DFT results

## trigonal Al1 Te2 Zr6 in #157, phosphorus replacing tellurium, 1 out of 6
DFT (LDA) results
remark: doubtful: it includes the strain energy of another functional's geometry
energy of substitution: -1.2 eV

## C15 NbCr2 in #227, tin replacing niobium, 1 out of 8
TPSS results
energy of substitution: -0.1 eV

## TiPdPb in F-43m, Ga substituting for Pb, 1 in 8
DFT-PBEsol results
energy of substitution: -0.3 eV

## TiNiSb in F-43m, Pt substituting for Ni, 1 in 8
PET-OMat-S (machine-learned potential) results
energy of substitution: -0.3 eV

## NiAs-type TiSe in P63/mmc, Re substituting for Ti, 1 in 18
DFT-r2SCAN results
energy of substitution: 3.7 eV

## V3Ga2N in P4132, F substituting for N, 1 in 4
DFT-r2SCAN results
energy of substitution: 0.9 eV

## chalcopyrite CdGeAs2 in I-42d, W substituting for Ge, 1 in 8
DFT-PBEsol results
remark: doubtful
energy of substitution: 2.3 eV

## monoclinic Ag2 S1 Se2 Sn1 in #8, magnesium replacing silver, 1 out of 12
PET-MAD-S 1.6 (machine-learned potential) results
energy of substitution: -2.3 eV

## Ga3Al5P2As6 in R3m, Be substituting for Al (site 4 of 5), 1 in 15
DFT-r2SCAN results
energy of substitution: 1.4 eV

## tetragonal Ti1 W7 in #115, silver replacing titanium, 1 out of 4
DFT-HSE06 results
energy of substitution: 3.2 eV

## trigonal Se1 Te7 Ti1 Zr3 in #156, phosphorus replacing tellurium (site 6 of 7), 1 out of 21
MS0 results
remark: doubtful: it includes the strain energy of another functional's geometry
energy of substitution: 0.7 eV

## trigonal S7 Ta2 Te1 W2 in #156, niobium replacing tungsten (next to 3 S and 3 Te), 1 out of 8
r2SCAN+D3(BJ) results
remark: doubtful: the cells may differ in a second way, such as a distortion that only some of them made, so their differences needn't come from the stated change
energy of substitution: -1.0 eV

## monoclinic S3 Ti1 V1 in #11, antimony replacing sulfur (4-fold site), 1 out of 18
DFT-PBEsol results
remark: doubtful: it relaxed to a cell whose proportions differ from the given one's by over 8%
energy of substitution: 2.4 eV

## Cd2SnSi2O8 in C2/m, F substituting for O (site 2 of 4), 1 in 16
DFT-HSE06 results
remark: doubtful: it includes the strain energy of another functional's geometry
energy of substitution: 1.5 eV

## cubic Co4 Fe1 Zr1 in #216, aluminum replacing iron, 1 out of 4
DFT-HSE06 results
remark: doubtful: it includes the strain energy of another functional's geometry
energy of substitution: -0.7 eV

## SrCoGa5 in P4/mmm, La substituting for Sr, 1 in 4
r2SCAN+SOC results
energy of substitution: -1.3 eV

## monoclinic Lu2O3 in C2/m, P substituting for O (site 2 of 5), 1 in 18
DFT-HSE06 results
energy of substitution: 7.5 eV

## tetragonal Ge1 In4 La3 in #140, silicon replacing germanium, 1 out of 4
DFT-r2SCAN results
energy of substitution: 0.5 eV

## Nb3Ir in Pm-3n, Ta substituting for Ir, 1 in 8
TM results
remark: doubtful: it includes the strain energy of another functional's geometry
energy of substitution: 1.7 eV

## trigonal Ga1 Ru3 Ti2 in #164, germanium replacing gallium, 1 out of 6
DFT-PBEsol results
energy of substitution: -0.4 eV

## monoclinic Al1 N2 Sc1 in #12, carbon replacing nitrogen (site 1 of 4), 1 out of 16
TPSS results
remark: doubtful: it includes the strain energy of another functional's geometry
energy of substitution: 3.8 eV

## tetragonal Ba2 N1 Ru1 Zn1 in #123, oxygen replacing nitrogen, 1 out of 6
DFT-r2SCAN results
energy of substitution: -2.5 eV

## cubic Ag1 Ca1 Ga1 Mg1 in #216, gold replacing silver, 1 out of 8
DFT-PBEsol results
energy of substitution: -0.8 eV

## cubic Au3 Lu3 Sb4 in #220, phosphorus replacing antimony, 1 out of 16
r2SCAN+D4 results
energy of substitution: 0.2 eV

## tetragonal Al1 Co1 Pt2 in #123, lead replacing aluminum, 1 out of 8
DFT-PBEsol results
energy of substitution: 2.8 eV

## monoclinic S1 Se3 Ta1 W1 in #8, phosphorus replacing selenium (site 1 of 6), 1 out of 12
SevenNet-l3i5 (machine-learned potential) results
remark: doubtful: it includes the strain energy of another functional's geometry
energy of substitution: 0.8 eV

## In2Ga2S3Te in Pm, Pb substituting for In (6-fold site), 1 in 8
r2SCAN+rVV10 results
energy of substitution: 1.0 eV

## Bi2 S2 Se1, iodine replacing selenium in a sheet, 1 out of 7
PBEsol+D3(BJ) results
remark: doubtful: it includes the strain energy of another functional's geometry
energy of substitution: 0.5 eV

## Sc5Si3 in P63/mcm, Fe substituting for Si, 1 in 12
DFT-r2SCAN results
energy of substitution: 3.1 eV

## monoclinic C1 N4 Si2 in #7, magnesium replacing silicon, 1 out of 8
DFT-HSE06 results
remark: doubtful: it includes the strain energy of another functional's geometry
energy of substitution: 5.2 eV

## tetragonal Ag1 Cl3 Cs1 in #139, potassium replacing cesium, 1 out of 6
vdW-DF2 results
energy of substitution: 0.5 eV

## monoclinic Hf2 P4 Sc1 Y1 in #10, arsenic replacing phosphorus (next to 3 Hf, 1 Sc and 2 Y), 1 out of 16
DFT-HSE06 results
energy of substitution: 0.4 eV